| Compound | Space group | System | Functional | Result |
|---|---|---|---|---|
| Si2CGe | Pm | at 3 GPa | DFT-PBEsol | distance from silicon to the furthest atom in its first coordination sphere 2.365 Å; (V − V0)/V0 -2.320 % |
| monoclinic Si₄C₃Ge | Cm | -3% uniaxial strain along [100] | DFT-PBEsol | distance from silicon to the furthest atom in its first coordination sphere 2.116 Å; average lateral strain 0.800 % |
| monoclinic SnSiO₄ | P2₁ | -1.6% biaxial strain in the (100) plane | DFT-PBE | distance from silicon to the furthest atom in its first coordination sphere 1.642 Å; out-of-plane strain ε⊥ for the (100) orientation 1.338 % |
| IrPtGeSi | Pm | +3% biaxial strain in the (001) plane | DFT-PBE | distance from silicon to the furthest atom in its first coordination sphere 2.996 Å; out-of-plane strain ε⊥ for the (001) orientation -2.863 % |